First-principles data

According to LAK on r²SCAN geometries, an O atom (bonded to 4 In at 2.07 to 2.60 Å) in a-InGaO (In:Ga = 3:1) (defect-free, quenched sample 2) (remark: such values missed their lab check; a learned potential made the glass; the sign means little, as η is near 1) has a NQCC C_Q for ¹⁷O of -2.82 MHz.
According to r²SCAN, an O atom (bonded to 1 In and 3 Zn; 3.47 Å from the defect) at an O vacancy holding one H (charge -1; as H on metal; the missing O was bonded to 1 In and 3 Zn; nearest metals Ga at 1.5 Å, In at 1.8 Å, Zn at 2.5 Å, Zn at 2.6 Å and Zn at 3.3 Å) in amorphous In-Ga-Zn-O (In:Ga:Zn = 1:1:4) (remark: such values missed their lab check; a learned potential made the glass; metals trap two of the electrons, and in HSE06 such forms are almost never as stable as charge +1) has a NQCC C_Q for ¹⁷O of -1.80 MHz and an EFG asymmetry parameter η of 0.41.
According to HSE06 on r²SCAN geometries, an O atom (bonded to 1 In, 1 Ga and 1 Zn; 2.73 Å from the defect) at an O vacancy (charge 0; the missing O was bonded to 1 Ga and 2 Zn; nearest metals Zn at 1.7 Å, Ga at 1.9 Å, Zn at 2.5 Å, Zn at 3.3 Å and Ga at 3.8 Å) in InGaZnO₄ (amorphous, low density, 5.53 g/cm³) (remark: such values missed their lab check; a learned potential made the glass; it may ionize in a larger cell) has a NQCC C_Q for ¹⁷O of 5.77 MHz.
At the LAK on r²SCAN geometries level, an O atom (bonded to 2 In and 1 Ga at 1.84 to 2.18 Å) in amorphous In-Ga-Zn-O (In:Ga:Zn = 3:2:1) (defect-free, quenched sample 2) (remark: such values missed their lab check; a learned potential made the glass) shows a NQCC C_Q for ¹⁷O of 6.13 MHz.
According to HSE06 on r²SCAN geometries, an O atom (bonded to 1 In, 1 Ga and 1 Zn; 2.45 Å from the defect) at interstitial H (charge -1; as H on metal; nearest metals Zn at 1.6 Å, Ga at 1.8 Å, In at 3.0 Å, In at 3.2 Å and Zn at 3.3 Å) in amorphous In-Ga-Zn oxide (In:Ga:Zn = 2:1:1) (remark: such values missed their lab check; a learned potential made the glass; usually not the lowest form at this charge) has a NQCC C_Q for ¹⁷O of 5.38 MHz.
According to HSE06 on r²SCAN geometries, an O atom (bonded to 2 In and 2 Zn at 1.96 to 2.21 Å) in amorphous In-Ga-Zn oxide (In:Ga:Zn = 4:2:3) (defect-free, quenched sample 2) (remark: such values missed their lab check; a learned potential made the glass) has a NQCC C_Q for ¹⁷O of -2.93 MHz.
At the r²SCAN level, an O atom (bonded to 1 In, 2 Ga and 1 Zn; to 2 Ga and 1 Zn without the defect; 3.04 Å from the defect) at an O vacancy (charge 0; the missing O was bonded to 2 In and 2 Zn; nearest metals Zn at 1.7 Å, In at 2.2 Å, In at 2.6 Å, Zn at 3.0 Å and Ga at 3.1 Å) in amorphous In-Ga-Zn-O (In:Ga:Zn = 1:1:2) (remark: such values missed their lab check; a learned potential made the glass) shows a NQCC C_Q for ¹⁷O of 3.52 MHz and an EFG asymmetry parameter η of 0.58.
At the HSE06 on r²SCAN geometries level, an O atom (bonded to 4 Ga; to 3 Ga without the defect; 3.53 Å from the defect) at an O vacancy (charge +2; the missing O was bonded to 3 Ga; nearest metals Ga at 2.6 Å, Ga at 2.8 Å, Ga at 2.8 Å, Ga at 3.0 Å and Ga at 3.2 Å) in non-crystalline Ga₂O₃ (remark: such values missed their lab check; a learned potential made the glass) shows a NQCC C_Q for ¹⁷O of -4.04 MHz.
At the HSE06 on r²SCAN geometries level, an O atom (bonded to 3 In and 1 Zn; 3.79 Å from the defect) at interstitial H (charge -1; as a hydroxyl; nearest metals Ga at 2.4 Å, Zn at 2.5 Å, In at 3.1 Å, Ga at 3.4 Å and Zn at 3.7 Å) in amorphous In-Ga-Zn-O (In:Ga:Zn = 1:3:2) (remark: such values missed their lab check; a learned potential made the glass; it may ionize in a larger cell; metals trap two of the electrons, and in HSE06 such forms are almost never as stable as charge +1) shows a NQCC C_Q for ¹⁷O of 2.56 MHz.
At the HSE06 on r²SCAN geometries level, an O atom (of a hydroxyl; neighbours Zn at 2.03 Å (which has 5 O), In at 2.15 Å (5 O), In at 2.30 Å (6 O); H at 0.966 Å; 0.97 Å from the defect) at an O vacancy holding two H (charge +2; as one H on metal and a hydroxyl; the missing O was bonded to 4 In and 1 Zn; nearest metals Zn at 2.0 Å, In at 2.3 Å, In at 2.6 Å, In at 2.7 Å and In at 2.8 Å) in a-InZnO (In:Zn = 5:1) (remark: such values missed their lab check; a learned potential made the glass) shows a NQCC C_Q for ¹⁷O of -6.14 MHz and an EFG asymmetry parameter η of 0.42.
According to HSE06 on r²SCAN geometries, an O atom (bonded to 3 In and 1 Zn; 2.81 Å from the defect) at interstitial H (charge +1; as a hydroxyl; nearest metals Zn at 2.3 Å, In at 2.6 Å, Ga at 2.7 Å, In at 2.7 Å and In at 2.9 Å) in amorphous In-Ga-Zn-O (In:Ga:Zn = 4:1:1) (remark: such values missed their lab check; a learned potential made the glass; includes a lasting rearrangement of the glass) has a NQCC C_Q for ¹⁷O of 3.13 MHz.
According to HSE06 on r²SCAN geometries, an O atom (bonded to 2 In and 1 Ga; 2.83 Å from the defect) at an O vacancy holding two H (charge 0; as two H on metals; the missing O was bonded to 3 In; nearest metals In at 1.7 Å, In at 2.3 Å, In at 2.3 Å, In at 3.1 Å and In at 3.6 Å) in amorphous In-Ga-Zn-O (In:Ga:Zn = 10:1:1) (remark: such values missed their lab check; a learned potential made the glass) has a NQCC C_Q for ¹⁷O of 6.55 MHz.
At the LAK on r²SCAN geometries level, an O atom (bonded to 3 Ga at 1.86 to 1.92 Å) (the 2nd highest in coupling of 3 such) in a-GaZnO (Ga:Zn = 2:1) (defect-free, quenched sample 1) (remark: such values missed their lab check; a learned potential made the glass) shows a NQCC C_Q for ¹⁷O of 5.66 MHz.
According to HSE06 on r²SCAN geometries, an O atom (bonded to 2 In and 1 Ga; 2.68 Å from the defect) at an O vacancy holding two H (charge +2; as one H on metal and a hydroxyl; the missing O was bonded to 3 In and 1 Ga; nearest metals Ga at 1.8 Å, In at 2.3 Å, In at 2.3 Å, In at 2.3 Å and In at 3.5 Å) in amorphous In-Ga-Zn-O (In:Ga:Zn = 5:1:3) (remark: such values missed their lab check; a learned potential made the glass; the sign means little, as η is near 1) has a NQCC C_Q for ¹⁷O of 4.52 MHz.
According to HSE06 on r²SCAN geometries, an O atom (bonded to 1 Ga and 3 Zn at 1.88 to 2.18 Å) in amorphous In-Ga-Zn-O (In:Ga:Zn = 5:1:6) (defect-free, quenched sample 1) (remark: such values missed their lab check; a learned potential made the glass) has a NQCC C_Q for ¹⁷O of -3.35 MHz.
At the LAK on r²SCAN geometries level, an O atom (bonded to 1 Ga and 3 Zn; 3.14 Å from the defect) at an O vacancy (charge +2; the missing O was bonded to 4 Zn; nearest metals Zn at 2.1 Å, Zn at 2.3 Å, Zn at 2.3 Å, Zn at 2.4 Å and Zn at 2.9 Å) in amorphous Ga-Zn oxide (Ga:Zn = 1:5) (remark: such values missed their lab check; a learned potential made the glass) shows a NQCC C_Q for ¹⁷O of -1.98 MHz.
At the r²SCAN level, an O atom (bonded to 1 Ga and 2 Zn; 3.24 Å from the defect) at an O vacancy holding one H (charge +1; as H on metal; the missing O was bonded to 2 Ga and 2 Zn; nearest metals Ga at 1.7 Å, Zn at 2.5 Å, Zn at 2.7 Å, Zn at 3.4 Å and Ga at 3.6 Å) in a-GaZnO (Ga:Zn = 1:2) (remark: such values missed their lab check; a learned potential made the glass; includes a lasting rearrangement of the glass) shows a NQCC C_Q for ¹⁷O of 2.75 MHz and an EFG asymmetry parameter η of 0.22.
According to LAK on r²SCAN geometries, an O atom (bonded to 1 In, 1 Ga and 1 Zn; 3.38 Å from the defect) at an O vacancy holding one H (charge +1; as H on metal; the missing O was bonded to 1 In, 1 Ga and 1 Zn; nearest metals Ga at 1.8 Å, In at 2.1 Å, Zn at 2.5 Å, Ga at 2.8 Å and Zn at 3.4 Å) in amorphous In-Ga-Zn oxide (In:Ga:Zn = 1:2:1) (remark: such values missed their lab check; a learned potential made the glass) has a NQCC C_Q for ¹⁷O of 4.56 MHz.